First-principles data

Within r2SCAN, the recoil ejection of N from the surface of bare cubic TaN(100) (N recoil at polar 50° from the outward normal, random open azimuth, N outermost with 5 bonds to surface Ta atoms, 0.77 nm² slab cell, 0 K) is found to have a mean d_N-Ta to the surface prior to the kick of 2.25 Å, a q(N) of the kicked atom (Bader partitioning, before recoil) of -1.73 e and an average QTAIM charge of the Ta atoms directly bonded to it before the impulse of 1.79 e.